Simulation summary

- ZnInGaO₄ (space group R3m), Ce_Zn defect, ordered model, charge +2, no free-carrier scattering, 1e20 defects/cm³: r²SCAN + T-matrix and Boltzmann transport (remark: this method missed its lab check on dopants that give free carriers; the defect's scattering is probably a little low; the real, disordered material conducts heat much less well) average inverse phonon lifetime due to defects at 0.5 THz 0.30 ns⁻¹, average inverse phonon lifetime due to defects at 1 THz 8.1 ns⁻¹, average inverse phonon lifetime due to defects at 1.5 THz 160 ns⁻¹, average inverse phonon lifetime due to defects at 2 THz 190 ns⁻¹, average inverse phonon lifetime due to defects at 3 THz 79 ns⁻¹, average inverse phonon lifetime due to defects at 4 THz 67 ns⁻¹